| formula | space group | case | method | resistivity ρ at 300 K [μΩ·cm] |
|---|---|---|---|---|
| Cu2Ir | Cmcm | - | DFT-PBEsol | 16.0 |
| TaNbNi | Fmmm | - | DFT-r2SCAN | 51.9 |
| NiZnAl4 | I41/amd | - | DFT-PBEsol | 6.1 |
| Zr4N3O | Cmmm | - | DFT-r2SCAN | 29.3 |
| Ti2HfN3 | Immm | on the lattice of Ti2NbN3 | DFT-PBEsol | 15.3 |
| PdAuAgIn | Pmmm | - | DFT-PBEsol | 8.9 |
| TaMo2AlB8 | P6/mmm | - | DFT-PBEsol | 28.2 |
| LaZn2GaAl | Imm2 | - | DFT-PBEsol | 18.3 |